First-principles data

inward migration of fluorine at the stepped (211) surface of rhodium, 5.6 fluorine adatoms per square nanometer (4 per cell), all left on the surface but the most weakly bound, which moves from its best surface site to its best buried site no deeper than 2.15 Å by r2SCAN+rVV10 on rescaled rev-vdW-DF2 geometries (remark: not checked against measurements; the slab may have a lower magnetic state; the saddle leads to a state with a displaced host atom) → ZPE-uncorrected overall barrier 4.35 eV
upward diffusion of subsurface nitrogen at the Al/Ni-terminated (110) facet of NiAl, adsorbed nitrogen at 10.0 atoms per nm² (7 per cell), only the most loosely bound atom below the surface, moving from its most favorable site between 2.15 and 4.3 Å deep to the most favorable one at most 2.15 Å deep by r2SCAN+rVV10 on rescaled rev-vdW-DF2 geometries (remark: not checked against measurements; the layer reconstructs the surface, and other reconstructions may be lower) → ZPE-uncorrected overall barrier 0.05 eV